## α-gallium nitride, Al-Li pair (Al_Ga–Li_Ga), charge -2, atom: Li with 4 N at 2.03 to 2.05 Å, part of the defect
r²SCAN results
Bader charge of Li (ground state): 0.84 e